First-principles data

the reaction HCOOH* → CHOH* + O* on Ru(0001) precovered with 1.9 (EtCp) per nm², 1.59 nm² cell by RPBE//rev-vdW-DF2 (remark: the clean surface's cell may differ in width) -> ΔE_TS relative to the clean surface (gas-phase reference for both) 0.59 eV
gas-phase dissociation MgH(iPr) → MgH + iPr by ωB97M-V//ωB97X-D3(BJ) (remark: not checked against measurements) -> bond dissociation energy D_0 2.22 eV
β-trisilicon tetranitride, nitrogen vacancy neighboring oxygen on the nitrogen site, charge 0, on the N site with 3 Si at 1.73 Å and the N site with 3 Si at 1.73 to 1.74 Å, atom: O with 2 Si at 1.65 Å, part of the defect by r2SCAN ΔSCF (remark: such values missed their lab check) -> O 1s core-level binding energy shift relative to substitutional O on the N site in charge state +1 -1.90 eV, initial-state term of ΔE_B(O 1s) (reference: O on the N site, defect charge +1) -2.06 eV, final-state contribution to the O 1s core-level shift relative to O on the N site in charge state +1 0.16 eV
reaction Zr(N(CH3)2)4* → Zr(N(CH3)2)3* + N(CH3)2* on Si-terminated ZrSi2(021) (axes c < a < b) by rev-vdW-DF2 -> zirconium-nitrogen distance in the activated complex (bond being broken) 3.31 Å, modulus of the imaginary harmonic frequency of the transition structure on a rigid slab 36 cm⁻¹, q_ads(TS), net Bader charge -0.55 e, change in forward activation energy on including zero-point energy -0.03 eV
tetragonal zirconium(IV) oxide, potassium interstitial by DD-RSH-CAM (remark: this charge state isn't settled) -> shortest K–O bond length, q = -1 2.35 Å
clean C54-TiSi2(001) slab, surface Ti atom (bonded to 7 Si, and to C of the adsorbate; level with the adsorbate-free surface's top heavy atom) beside intact adsorbed SiMe3(NHSiMe3), adsorbed at an areal density of 0.64/nm² by r2SCAN ΔSCF on r2SCAN+rVV10 geometries (remark: its lab check passed, but had no case like this; the thin slab distorts; the surface is metastable, as it has a lower form; a bond of the surface opens) -> Ti 2p3/2 relative binding energy (substrate line set to zero) 0.57 eV, initial-state term of ΔE_B(Ti 2p3/2) relative to the substrate line 0.94 eV, Ti 2p3/2 XPS shift due to final-state effects, measured from the substrate's own peak -0.37 eV
wurtzite GaN with Li on 2.08% of the cation sites and Ti on 4.17% of the cation sites, stress-free, one quasi-random Ga45Ti2LiN48 cell, single domain by r2SCAN+rVV10 -> piezoelectric tensor component e33 at fixed internal coordinates -0.89 C/m2, ionic contribution to the piezoelectric coefficient e33 1.73 C/m2, C33 at fixed internal atomic coordinates 451 GPa
amorphous Ga-Zn-O with Ga:Zn = 1:1, O atom (neighbours Ga at 1.90 Å (which has 4 O), Ga at 1.96 Å (4 O), Zn at 1.99 Å (3 O), Zn at 2.19 Å (4 O); 2.9 Å from the defect) at an O vacancy holding one H (charge 0; as H on metal; the missing O was bonded to 1 Ga and 2 Zn; nearest metals Ga at 1.6 Å, Zn at 1.7 Å, Zn at 2.3 Å, Ga at 3.2 Å and Ga at 3.4 Å) by LAK on r2SCAN geometries (remark: not checked against measurements; a learned potential made the glass; this form is never the stable one in HSE06) -> ¹⁷O isotropic hyperfine coupling constant -35.5 MHz, ¹⁷O HFC tensor principal value of least magnitude -27.2 MHz, intermediate-magnitude principal component of the oxygen-17 hyperfine interaction -27.4 MHz, ¹⁷O hyperfine principal value (largest in magnitude) -52.0 MHz
isolated slab with 6 metal-atom layers built from bulk ferroelectric Pca21 Hf0.5Zr0.5O2 in the (001) orientation, polar axis ∥ c, alternating Hf/Zr planes, 1 × (O → 2 F) per face per 26 Å², +/− faces from as-cut P by one-shot HSE06 on r2SCAN+rVV10 orbitals and geometries (remark: not checked against measurements; the film left that phase as it relaxed, and what it became depends on the search; the k-mesh can miss a band edge) -> ionization energy at the positive polar face 8.51 eV, VBM depth below the vacuum level of the negative polar face 8.67 eV, E_ea (positively polarised face) 3.11 eV, χ (P⁻ surface) 3.27 eV, calculated VBM–CBM gap (counting any surface states) 5.41 eV
Si DB backed by three Si atoms near the Si(001)/Si2N2O interface, 1.0 Å into the Si from interface 2, total charge 0, reaction: Si-H + H′2 → Si-H′ + HH′ by HISS (remark: one path at one site in one model; the same calculation in HSE06 missed its lab check) -> relative energy of the initial configuration (zero: neutral passivated defect alone + gaseous H2) 0.81 eV, E(TS) w.r.t. isolated passivated site (q = 0) + gas-phase H2 2.86 eV, product-state energy referenced to the isolated neutral passivated defect and gaseous H2 0.81 eV
bilayer of α-In2Se3-type Ga2Se3 (fourfold side down) on α-In2Se3-type Ga2Se3 (fourfold side up) sliding from AcBbA BcCaB to AcBbA CaAbC stacking, bottom-up stacking notation, uppercase anions by rev-vdW-DF2 (remark: not checked against measurements; sensitive to the choice of valence shells) -> energy per unit length of a shear soliton (FK model) 0.593 eV/nm, γ_DW (tensile, Frenkel-Kontorova) 1.128 eV/nm, tensile DW width (FK model) 7.16 nm
amorphous Ga-Zn-O with Ga:Zn = 1:5, O atom (bonded to 4 Zn; 3.88 Å from the defect) at interstitial H (charge -1; as a hydroxyl; nearest metals Zn at 2.4 Å, Zn at 2.4 Å, Zn at 2.4 Å, Ga at 2.9 Å and Zn at 2.9 Å) by HSE06 on r2SCAN geometries (remark: such values missed their lab check; a learned potential made the glass; metals trap two of the electrons, and in HSE06 such forms are almost never as stable as charge +1) -> oxygen-17 quadrupolar coupling C_Q 1.68 MHz